Calculated properties

[LDA] 3R-MoS2 in R3m, sheet, 1 layer: cleavage energy = 0.21 J m-2
[GGA-PBEsol] Ba3SrTaNbO9 in #156: calculated density = 6.560 g/cm³, mean nearest-neighbor separation = 2.169 Å, cell parameter a = 5.936 Å, c = 7.611 Å, mean separation ⟨d⟩ between niobium and its 6 closest neighbors = 2.016 Å, mean separation ⟨d⟩ between tantalum and its 6 closest neighbors = 2.012 Å
[GGA-PBE] HfTiSi in #63, (001) slab, 4.3 Å film: density of states within about 0.2 eV of the Fermi energy = 0.772 states/eV per atom
[GGA-PBE] ordered Hf0.25Zr0.75C in #221 (remark: doubtful: it includes the strain energy of another functional's geometry): ΔH_f = -0.95 eV per atom
[PBE0@PBE] ZrSiO4 in I41/amd, (110) surface, 4.7 Å film: electron affinity (EA) = 2.82 eV
[GGA-PBEsol] CsVBr3 in #194, neutral missing vanadium atom, 30-atom cell (remark: not the ground state): computed HOMO-LUMO gap = 0.256 eV
[RPBE] TaNbSe3 in #11, (010) slab, 3.4 Å film: density of states within about 0.2 eV of the Fermi energy = 0.733 states/eV per atom
[GGA-PBE] BiSc2N3 in Immm, (010) surface, 9.6 Å film: electron affinity (EA) = 2.18 eV
[GGA-PBE] SbNbSe4 in #10, ultrathin sheet, 2 layers: computed E_g = 0.00 eV
[PET-OMat-S (machine-learned potential)] FeBiI in Pmn21: Voigt–Reuss–Hill shear modulus = 36.91 GPa, Young's modulus E in the Hill approximation = 93.23 GPa
[GGA-PBEsol] Nb2CP MAX phase, O substituting for C, 1 in 8: density of states within about 0.4 eV of the Fermi energy = 0.409 states/eV per atom
[GGA-PBE] ordered Sc0.6In0.4N in #12, Cd substituting for In, 1 in 6: ΔE_sub = 1.51 eV
[r²SCAN+D3(BJ)] CdZnO2 in P3m1, neutral Cd-on-Zn antisite (site 2 of 2), 32-atom cell, from the pure elements (remark: doubtful: it includes the strain energy of another functional's geometry): formation energy E_f = 0.87 eV
[Tersoff (force field)] zincite (zinc oxide), (11-20) slab, 9.9 Å film: surface energy per unit area = 0.64 J m-2
[LDA] Sb2Te3 in R-3m, sheet, 2 layers: electron affinity (EA) = 4.56 eV
[r²SCAN] cubic Laves phase HfZn2, neutral B interstitial defect, 24-atom cell, Hf-rich: formation energy E_f = 1.32 eV
[GGA-PBEsol] aluminum arsenate in #82, neutral missing O atom, 30-atom cell: average outward relaxation of the first-neighbor shell around the defect = -0.246 Å, max. displacement of host atoms = 0.546 Å
[revPBE] IrPtO4 in #47: density of states within about 0.4 eV of the Fermi energy = 0.504 states/eV per atom
[GGA-PBEsol] SrCdGeTe4, (100) film, about 13 Å thick (on the ordered crystal's own axes): electron affinity (EA) = 4.85 eV
[rVV10] Al5GaAs3I3 in #8: cell volume per atom = 29.2 Å³/atom
[PBE+D3(BJ)] Ga8Te3Se3S2 in P3m1: cell parameter a = 3.856 Å, c = 32.09 Å
[r²SCAN+D3(BJ)] Janus SnSSe in P3m1, sheet, 1 layer (remark: doubtful): electron affinity (EA) = 5.05 eV
[HSE06] BiSbSeTe2, neutral Te vacancy (next to 3 Sb) in a sheet, 35-atom cell (remark: doubtful): ionization potential (IP) = 4.89 eV
[PET-MAD-S 1.6 (machine-learned potential)] MoSTe, Br substituting for S in a sheet, 1 in 12: ΔE_sub = 0.74 eV